BeZnSeTe (space group Pmm2, no. 25), +1.5% axial strain in the [001] direction by hybrid DFT (HSE06) -> calculated bandgap 2.31 eV
Zn₂SiGeSb₄ (space group I4̄, no. 82) by DFT (r2SCAN) -> direction-averaged hole mass mh (harmonic mean) 0.083 m_e, maximum zone-centre vibrational frequency of the computational cell 332.2 cm⁻¹, alloy formation enthalpy from the I4̄2d parent compounds ZnGeSb₂ and ZnSiSb₂ 0.081 meV atom⁻¹
BeCdGeS₃O (space group P1, no. 1), +2% isotropic strain within the (010) plane by WC -> calculated direct gap Eg,dir 1.740 eV
Hf4Ge4SeS3 (space group I4mm) by DFT (PBEsol) -> modulus of rigidity (Hill average) 87.66 GPa, VRH-averaged elastic modulus E 215.7 GPa, maximum zone-centre vibrational frequency of the computational cell 295.9 cm⁻¹, alloy formation enthalpy from the P4/nmm parent compounds HfGeSe and HfGeS 10.47 meV atom⁻¹, Hill-averaged Poisson ratio 0.230, longitudinal acoustic velocity (polycrystalline average) 5.147 km/s
Ga₃AlP₂As₂ (space group Pmm2, no. 25), under an applied pressure of 1 GPa by DFT (r2SCAN) -> atomic volume 21.3 Å³ per atom
RuNi₄ (space group R3̄m, no. 166) by HISS (remark: doubtful: the cell isn't fully relaxed) -> calculated bandgap 0.00 eV
HgGeS (space group P3m1, no. 156), under biaxial strain of +2.4% in the (0001) plane, other dimensions fixed by r²SCAN+rVV10 -> E(ε) − E(0) 6.980 meV atom⁻¹, ⟨σ∥⟩ (tension positive) 1.741 GPa
La2Au3Ag (space group Pmm2), on the lattice of La2Au3Cu by hybrid DFT (HSE06) -> DOS near EF (about ±0.2 eV) 0.627 states/eV per atom